Computed values

LiAg2SbSeS3 [#7] was studied in DFT (r2SCAN), where its heat of formation equals -0.44 eV atom⁻¹.
Within r²SCAN+rVV10, CuCdPtTiO6 [#17] is found to have a modulus of elasticity in shear of 64 GPa and a Young's modulus of elasticity of 172 GPa.